DFT results

1. zinc-blende AlAs in F-43m, No. 216, Al-site Co (Co_Al), charge -1, 3 unpaired electrons: DFT-r2SCAN d(Co–As) for the 4 closest As atoms 2.41 Å, harmonic cobalt–arsenic stretch constant for the 4 closest arsenic atoms 5.1 eV/Å²